Calculated properties

| crystal | space group | case | method | remark | result |
|---|---|---|---|---|---|
| MgZn4O5 | Immm | (010) surface, 4.3 Å film | SevenNet-l3i5 (machine-learned potential) | - | surface energy σ 0.60 J/m² |
| TaSn2 | I4/mcm | Ga substituting for Sn, 1 in 16 | DFT (LDA) | doubtful: it includes the strain energy of another functional's geometry | substitutional energy 0.33 eV |